According to RPBE ΔSCF on r2SCAN+rVV10 geometries, a surface Ta atom (bonded to 5 N, and to F and C of the adsorbate; 0.1 Å below the adsorbate-free surface's top heavy atom) beside reacted hexafluorobutadiene (split into C4F2 (on N and Ta) and 4 × F (on Ta)) on clean cubic TaN(100) in a distorted geometry (θ = 0.65 nm⁻²) (remark: its lab check passed, but had no case like this; the thin slab distorts; the surface is metastable, as it has a lower form; the slab is probably too thin, so it may be 0.4 eV off; its calibration, in a metal, may not carry over; other products may be lower) has a Ta 4f7/2 core-electron binding energy (CEBE) from EF on a scale anchored to one measured line of 24.80 eV.